Calculations on triclinic BaGa2SiSe6 (P1, no. 1) with GW (G0W0 from PBEsol) yield a calculated bandgap of 3.26 eV. As measured, BaGa2SiSe6 (trigonal, R3) has a band gap of 2.88 eV. With TASK, we obtain for tetragonal Na2AuH5 (I4mm, no. 107) a calculated bandgap of 1.95 eV. Calculations on hexagonal WMoRh6 (P-6m2, no. 187) with PBEsol yield a calculated bandgap of 0.00 eV. With PBE0, we obtain for In2AlGaS4 (C2) a calculated bandgap of 2.27 eV. With HSE06, we obtain for monoclinic FePtNi10 (C2/m, no. 12) (-0.8% strain applied along the [010] axis) a calculated bandgap of 0.00 eV. With HSE06, we obtain for rhombohedral NaLi4NBr2 (R-3m, no. 166) a calculated bandgap of 2.55 eV. With SCAN, we obtain for orthorhombic AlVO4 (Cmcm, no. 63) a calculated bandgap of 3.44 eV. Calculations on Sr3Ti2ZrO9 (P-3m1) (+2.4% biaxial strain in the (0001) plane, other dimensions held) with HSE06 yield a calculated bandgap of 3.50 eV. With HSE06, we obtain for rhombohedral YGaO3 (R32, no. 155) a calculated bandgap of 4.95 eV. Calculations on rhombohedral Zn7S4Se3 (R3m, no. 160) with LDA yield a calculated bandgap of 1.37 eV. Calculations on wurtzite CdS (P63mc) (+2% uniaxial strain along [11-20]) with HSE06 yield a calculated bandgap of 1.95 eV. Experimentally, unstrained CdS (P63mc) has a band gap of 2.4 eV (295 K). Calculations on trigonal Rh3Ag2Sb (P-3m1, no. 164) ((0001) biaxial strain, ε = +2.4%) with rMS-RPBEl yield a calculated bandgap of 0.00 eV.